First-principles data

1. Li₁₀Zn₃Ge₄O₁₆ in P1, #1: r2SCAN meta-GGA average net Bader charge per Li atom 0.89 e, average net Bader charge per Zn atom 1.30 e, average net Bader charge per Ge atom 2.43 e, average net Bader charge per O atom -1.41 e
2. KCu₂NbSe₄ in Ama2, #40: HSE06 hybrid DFT calculated minimum direct band gap 2.24 eV, calculated energy gap including spin-orbit interaction 2.21 eV